## SnSeS [Imma]
DFT-r2SCAN results
remark: doubtful: it includes the strain energy of another functional's geometry
mixing enthalpy with respect to Fd-3m SnS<sub>2</sub> and Fd-3m SnSe<sub>2</sub>: 4.348 meV per atom